First-principles data

PBEsol predicts that the band of the antisymmetric Mo-Cl stretch of Cl bonded to Mo (the higher in wavenumber of 2 such; one mode per cell) at the reacting site after the step Si-H* + MoCl5 → Si-MoCl4* + HCl on H-saturated Si(100)-2×1 (two H per dimer, one on each Si) (A<sub>cell</sub> = 1.2 nm²) (remark: the product may have lower forms) has a harmonic wavenumber of 436 cm-1.